Computed values

## 4-layer stack of H-MoTe2 in AbA BaB AbA BaB stacking, sites labeled bottom to top, uppercase for anions and lowercase for cations
rev-vdW-DF2 with spin-orbit coupling results
remark: not checked against measurements
share of the conduction band minimum on layer 1 from the bottom: 15 %
share of the conduction band minimum on layer 2 from the bottom: 35 %
share of the conduction band minimum on layer 3 from the bottom: 35 %
share of the conduction band minimum on layer 4 from the bottom: 15 %

## a 4-layer stack of InSe in AbbA BccB CaaC BccB stacking, sites lettered from the bottom, anions in capitals
r²SCAN+rVV10 results
remark: not checked against measurements
share of the conduction band minimum on layer 1 from the bottom: 18 %
share of the conduction band minimum on layer 2 from the bottom: 30 %
share of the conduction band minimum on layer 3 from the bottom: 32 %
share of the conduction band minimum on layer 4 from the bottom: 20 %